Calculated properties

Sn2S3Se in Cm, at 3 GPa
functional: PBE+D3(BJ)
volume: 21.6 Å³/atom

ZrNbCSi in R3m
functional: PBEsol
volume: 14.7 Å³/atom

ZrIr3B2 in P6/mmm
functional: r2SCAN
remark: doubtful: it includes the strain energy of another functional's geometry
formation energy: -0.64 eV/atom

GeAs2S2Te2 in I-4m2
functional: PBE
remark: doubtful: it includes the strain energy of another functional's geometry
formation energy: 0.11 eV/atom

Ba4P2FCl in C2/m, (010) biaxial strain, ε = +1%
functional: PET-MAD-S 1.6 (machine-learned potential)
energy relative to the unstrained cell: 1.093 meV/atom
mean in-plane stress, positive in tension: 0.519 GPa

Li3PS2Se2 in Fmm2
functional: PBE
hole mass (harmonic mean over directions): 1.471 m_e

cubic ZnIn2S4
functional: PBE
electron effective mass: 0.13 m_e

CoNi2Si6 in I4/mmm, +6.75% shear deformation between [001] and [100]
functional: PBE
density of states within about 0.2 eV of the Fermi level: 0.188 states/eV per atom
energy relative to the unstrained cell: 18.72 meV/atom
shear stress: 6.682 GPa